In₂Sn₃S₇ in P2₁/m was studied in r2SCAN, where its bulk modulus equals 39 GPa. The (010) facet of ScHf₂Sb in Cmcm (sites: 1) was studied in RPA, on RPBE's structures, where its adsorption energy of H in the RPA equals -0.06 eV. Interstitial F (Fᵢ) in Nb₂O₃ in C2/c was studied in r2SCAN (remark: with a doubt in its output, with the framework broken), where its binding energy of one added F atom equals 1.93 eV. Sb₂AsSe₂ in C2/m was studied in r2SCAN, where its shear modulus equals 16 GPa and its Young's modulus equals 39 GPa. Within the study of a defect (r2SCAN+rVV10, against HSE06's band edges), O-site Si (Si_O) in alpha-PtO₂ in P-3m1 is found to have a defect's formation energy in mid-gap, under the growth that favours it of 8.94 eV. Within r2SCAN+rVV10, without spin-orbit coupling, averaged at 300 K, over all directions, CuAl₃As₂Se₂ in P-4m2 is found to have a mean hole mass of 1.02 mₑ. Within r2SCAN, ErZr₃Ir₂ in Fd-3m (remark: 4f moments left out) is found to have a magnetic moment of 0.0 μB/atom. Within r2SCAN, the (100) facet of LaPd₂Ga in Pnma is found to have a surface energy of 1.2 J/m2. The (010) facet of Pb₂HgO₂(SO₄) in P-1 was studied in r2SCAN, where its surface energy equals 0.2 J/m2. Within r2SCAN, TlBi₂O₆ in P4₂/mnm is found to have a bulk modulus of 143 GPa. Gd₂NBr₃ in P-1 was studied in HSE06, where its calculated band gap equals 4.3 eV. Within r2SCAN, Zr5NiSn3 in P63/mcm is found to have a magnetic moment of 0.0 μB/atom. Within r2SCAN, SrNiZn in C2/m is found to have a formation energy of -0.1 eV/atom. Within derived from a search for surface states (r2SCAN), Hg2BeTe3 in Cc (remark: may differ on a face or cut of like energy) is found to have a share of the crystal's semilocal gap that the face keeps of 100 %. Within r2SCAN, B1 HfN is found to have a surface energy of the lowest termination of the easiest face at the N-rich limit of 1.61 J/m² and a work function of the lowest termination of the easiest face at the N-rich limit of 2.11 eV. Within r2SCAN+rVV10, Ag₂BeSiS₄ in I-4 is found to have a shear modulus of 21 GPa and a Young's modulus of 59 GPa. Within r2SCAN, HfZrO in P2₁/c is found to have a volume of 16 Å³/atom. Within r2SCAN, the (01-12) facet of ZnNiF₆ in R-3 (NSP calculation) is found to have a surface energy of 0.4 J/m2. Within r2SCAN, the (11-3) facet of Ti₂ON₂ in P1 is found to have a surface energy of 1.2 J/m2. Within r2SCAN, the (100) surface of Zr3NbO in Pm-3m is found to have a surface energy of 1.7 J/m2. Within HSE06 with spin-orbit coupling where it matters, at 300 K, PtN₂ in Pa-3 is found to have a density-of-states mass of the holes in HSE06 of 1.60 mₑ. The (11-20) surface of HfZrAu2Ga2 in P-6m2 was studied in r2SCAN (remark: on (11−20), N next to Zr, H to Hf and Zr), where its energy of NH3's fragments side by side in r2SCAN equals -1.76 eV. Ge₁₅TaTe₈Se₈ in P1 was studied in r2SCAN, where its shear modulus equals 21 GPa and its Young's modulus equals 52 GPa. Within r2SCAN, the (100) facet of Ag₂SnSe₂S in Cmc2₁ is found to have a surface energy of 0.1 J/m2.